With rev-vdW-DF2, we obtain for a Hg_Ga center (site 2 of 8) in Ga₄SSe₃ [P3m1, trigonal] (12.5% Hg doping) (remark: doubtful) a total magnetic moment per cell of 0.166 μB and a highest spin magnetic moment among all atomic sites of 0.077 μB. Calculations on a V_Ge× center in GeO₆Si₂ [C2, monoclinic] (36-atom host supercell) with WC yield a total magnetic moment per cell of 4 μB and a highest spin magnetic moment among all atomic sites of 0.853 μB. With HSE, we obtain for a V_Sn× center in zinc-blende SiSn (32-atom host supercell) (remark: doubtful) a total magnetic moment per cell of 0.246 μB and a highest spin magnetic moment among all atomic sites of 0.012 μB. Calculations on a Co_Cu center in Cu₂O₂Sr [I4₁/amd, tetragonal] (25% Co doping) with GGA-PBEsol yield a total magnetic moment per cell of 2 μB and a highest spin magnetic moment among all atomic sites of 1.771 μB. Calculations on Sb substituting for Se (next to 3 Ga) in In3GaTe2Se2 [P3m1] (1 in 8) with PBE+D3(BJ) (remark: doubtful: the moment doesn't fit the electron count, so bands are partly filled on this k-mesh) yield a total magnetic moment per cell of 0.554 μB and a highest spin magnetic moment among all atomic sites of 0.049 μB. Calculations on Cd substituting for Al (next to 4 As) in Al2PAs [R3m] (1 in 16) with r²SCAN (remark: doubtful: the moment doesn't fit the electron count, so bands are partly filled on this k-mesh) yield a total magnetic moment per cell of 0.569 μB and a highest spin magnetic moment among all atomic sites of 0.085 μB. With PBE+D4, we obtain for a V_H× center (site 3 of 3) in LiCH₃S₃ [Pna2₁, orthorhombic] (64-atom host supercell) a total magnetic moment per cell of 1.005 μB and a highest spin magnetic moment among all atomic sites of 0.249 μB. With r2SCAN+rVV10, we obtain for a Ti_Sc center in half-Heusler AuScSn [F4̄3m, cubic] (site fraction 1/8) (remark: doubtful) a total magnetic moment per cell of 0.333 μB and a highest spin magnetic moment among all atomic sites of 0.416 μB.